r²SCAN run on CaYNi2Ge4 (space group Amm2) finished: mean interband ε2 from 800 to 2500 nm = 25